{"formula": "H-LaBO3", "sg": "P21/m", "case": "temperature: 300", "xc": "r2SCAN meta-GGA", "r2SCAN BTE 4ph share of heat-carrying phonon scattering at room temperature [%]": 19, "mean free path above which phonons carry half of the heat at room temperature (Boltzmann transport, r²SCAN) [nm]": 10.2}
{"formula": "Na3SbTe3", "sg": "P213", "xc": "r2SCAN+rVV10", "magnetization M [μB/atom]": 0.00}